Computed values

| crystal | space group | system | theory | remark | result |
|---|---|---|---|---|---|
| ZnInGaO$_4$ (zinc indium gallium oxide) | R3m, No. 160 | gallium-site tantalum | DFT (r2SCAN) | - | Q$_{Bader}$(Ta), q = +2 2.94 e |
| In3AlAs4 | P-43m | interstitial Ta, an ordered alloy | r2SCAN+rVV10 | this charge state isn't settled | Q$_{Bader}$(Ta), q = +2 1.18 e |
| zinc-blende GeSi | F-43m, No. 216 | germanium-site tantalum | DFT (r2SCAN) | - | Q$_{Bader}$(Ta), q = +1 0.91 e; Q$_{Bader}$(Ta), q = 0 0.95 e; Q$_{Bader}$(Ta), q = -1 0.89 e |
| GeSi$_3$ | P-4m2, No. 115 | tantalum interstitial, an ordered alloy | DFT (r2SCAN) | this charge state isn't settled; may be far off, from a poor partition | Q$_{Bader}$(Ta), q = +2 0.97 e; Q$_{Bader}$(Ta), q = +1 0.85 e |
| YAG (Y$_3$Al$_5$O$_{12}$) | Ia-3d, No. 230 | aluminum-site tantalum, on the 16a site with 6 O neighbours at a mean 1.92 Å | DFT (r2SCAN) | - | Q$_{Bader}$(Ta), q = +2 3.08 e; Q$_{Bader}$(Ta), q = +1 2.61 e; Q$_{Bader}$(Ta), q = -1 1.98 e |
| As$_2$Se$_3$ | C2/m, No. 12 | tantalum interstitial | r2SCAN+rVV10 | - | Q$_{Bader}$(Ta), q = -1 1.64 e |
| 3C-SiC | F-43m, No. 216 | tantalum interstitial | DFT (r2SCAN) | this charge state isn't settled | Q$_{Bader}$(Ta), q = +1 1.21 e |
| α-quartz GeO$_2$ | P3$_1$21, No. 152 | tantalum interstitial | DFT (r2SCAN) | - | Q$_{Bader}$(Ta), q = +5 3.05 e |